2H-molybdenum(IV) sulfide, oxygen on the sulfur site (O_S), 2H polytype, at the measured lattice, charge 0, atom: Mo with 1 O at 2.07 Å and 5 S at 2.39 to 2.41 Å, 2.1 Å from the defect by r²SCAN ΔSCF (remark: such values missed their lab check, which had only other elements) -> Mo 3d binding energy shift with respect to the pristine bulk 0.24 eV, Mo 3d initial-state CLS vs. defect-free bulk 0.25 eV, ΔEB(Mo 3d) due to final-state effects (vs. the pristine host) -0.01 eV
Mo(110)/a-Al2O3/Mo(110) MIM structure with 6.2 added oxygen atoms per nm², Mo atom (bonded to 2 O at 2.10 to 2.28 Å, 1 N at 2.11 Å and 4 Mo at 2.77 to 3.27 Å; bonded to the added N; in the electrode's outer plane) at interstitial N (1.3 Å outside the electrode's outer plane) in a stack by LAK ΔSCF on r²SCAN geometries (remark: atoms' shifts narrowly missed their lab check; one small model of the interface; the stack has a lower, rebuilt form; includes a wider rearrangement of the stack) -> ΔEB(Mo 3d) relative to the same atom in the defect-free system 0.47 eV